First-principles data

[PBE] lanthanum lutetium oxide in P3m1, no. 156 (remark: doubtful: the cell is unstable against strain in DFT): C11 = 205.4 GPa, C12 = 141.2 GPa, C13 = 77.26 GPa, C33 = 141.6 GPa, C44 = 62.26 GPa
[rSCAN] AsFe₂I, isolated sheet (remark: doubtful): electron work function = 5.46 eV
[PBE] Pd5IrGeSi2 in Amm2, +1.5% biaxial strain in the (010) plane: mean density of states in a window of roughly ±0.2 eV centred on E_F = 0.379 states/eV per atom, strain energy = 1.713 meV per atom, average of the two in-plane principal stresses (tension taken as positive) = 1.474 GPa
[PBEsol] zinc selenide in P6₃/mmc, no. 194: formation enthalpy = -0.43 eV atom⁻¹; vs experiment: ZnSe (α, F-43m): formation enthalpy -164.5 kJ/mol (298.15 K, vapour pressure)
[PBE] HfO₈Ti₂V in Pmmm, no. 47, -1% uniaxial strain along [001]: V/N = 11.0 A^3/atom
[PBE0@PBE] O₄SnTe in Cmmm, no. 65, at 15 GPa: computed lowest direct bandgap = 3.644 eV
[r2SCAN] ilmenite-type MnSnO3 in R-3, -2.25% biaxial strain in the (0001) plane, other dimensions held: average nearest-neighbor distance = 2.032 Å, distance from manganese to the closest atom in its first coordination shell = 2.080 Å, maximum first-shell bond length around manganese = 2.274 Å
[PET-OMat-S (machine-learned potential)] AlCTi₂ MAX phase in P6₃/mmc, no. 194: V/N = 14.0 A^3/atom